Calculated properties

Calculations on MgZn3S4 (P-43m) with DFT-r2SCAN yield an E_form of -1.14 eV atom⁻¹.
With vdW-DF3-opt2, we obtain for β-tin(II) selenide an E_form of -0.46 eV atom⁻¹. As measured, SnSe (Cmcm) has a formation enthalpy of -94.5 kJ/mol (β, 298 K).
Calculations on Cs5Na13B6O18 (P1, #1) with DFT-r2SCAN yield an E_form of -2.12 eV atom⁻¹.
With r²SCAN+rVV10, we obtain for Cd2Ba6As2S5 (R-3m, #166) an E_form of -1.90 eV atom⁻¹.
Calculations on Y4C3 (I-43d, #220) with r²SCANh yield an E_form of -0.39 eV atom⁻¹.
With r²SCAN+rVV10, we obtain for NaScBi (I4/mmm) an E_form of -0.54 eV atom⁻¹.
Calculations on KNiCr4S8 (C2/m) with DFT-r2SCAN yield an E_form of -1.01 eV atom⁻¹.
Calculations on RhMoB4 (Pmma, #51) with DFT-r2SCAN yield an E_form of -0.29 eV atom⁻¹.
With r²SCAN+rVV10, we obtain for ordered Ga1.5Al5.5O9 (R32, #155) (nonmagnetic calculation) an E_form of -2.95 eV atom⁻¹.
Calculations on Ti2ThRbO6 (Pm-3m, #221) with DFT-r2SCAN yield an E_form of -3.27 eV atom⁻¹.
Calculations on BiSb3Te6 (R-3m) with r²SCAN+rVV10 yield an E_form of -0.17 eV atom⁻¹.
With DFT-r2SCAN, we obtain for Pt8Ni15Ta8 (P-4m2, #115) (nonmagnetic calculation) an E_form of -0.51 eV atom⁻¹.
Calculations on Pt7Ti9N2 (Pm-3m, #221) (nonmagnetic calculation) with DFT-r2SCAN yield an E_form of -1.10 eV atom⁻¹.
With DFT-r2SCAN, we obtain for Sr2PtH2 (Pnma) (no spin) an E_form of -0.61 eV atom⁻¹.
Calculations on Al6Ge5 (R-3c, #167) with DFT-HSE06 yield an E_form of 0.03 eV atom⁻¹.
With r²SCAN+rVV10, we obtain for TlYTe2 (R-3m) an E_form of -1.24 eV atom⁻¹.
With DFT-r2SCAN, we obtain for HgAg2Pt2 (I4/mmm, #139) (nonmagnetic calculation) an E_form of -0.01 eV atom⁻¹.
With DFT-r2SCAN, we obtain for In2IrLi (Fm-3m, #225) an E_form of -0.40 eV atom⁻¹.
Calculations on Bi4In3Rh3 (Im-3m, #229) with r²SCAN+rVV10 yield an E_form of -0.18 eV atom⁻¹.
With DFT-r2SCAN, we obtain for Mn2FeN3 (C2/c) an E_form of -0.41 eV atom⁻¹.
With r²SCAN+rVV10, we obtain for GaGe2Bi (I-42d) an E_form of 0.11 eV atom⁻¹.
With DFT-r2SCAN, we obtain for Ni2ThGe2 (I4/mmm, #139) an E_form of -0.72 eV atom⁻¹.
Calculations on Ni3Hf2 (Cmcm, #63) with DFT-r2SCAN yield an E_form of -0.44 eV atom⁻¹.
Calculations on Co8Ge3As5 (Pm, #6) with DFT-r2SCAN yield an E_form of -0.18 eV atom⁻¹.
Calculations on silicon dicarbodiimide (Pn-3m, #224) with DFT-HSE06 yield an E_form of -0.16 eV atom⁻¹.
With DFT-r2SCAN, we obtain for NbZrSi (Pnma, #62) an E_form of -0.81 eV atom⁻¹.
Calculations on Ni15Mn2La2 (R-3m, #166) with DFT-r2SCAN yield an E_form of -0.18 eV atom⁻¹.
Calculations on BiGa26As27 (F-43m, #216) with r²SCANh yield an E_form of -0.43 eV atom⁻¹.
Calculations on Zr2CsN3 (P-6m2, #187) with DFT-r2SCAN yield an E_form of -1.34 eV atom⁻¹.
Calculations on Pt2TiMg (I4/mmm, #139) with DFT-r2SCAN yield an E_form of -0.94 eV atom⁻¹.
With DFT-r2SCAN, we obtain for Ti10O9 (C2/m) an E_form of -2.58 eV atom⁻¹.
With DFT-r2SCAN, we obtain for Hg2MnHf2 (I4/mmm, #139) an E_form of -0.03 eV atom⁻¹.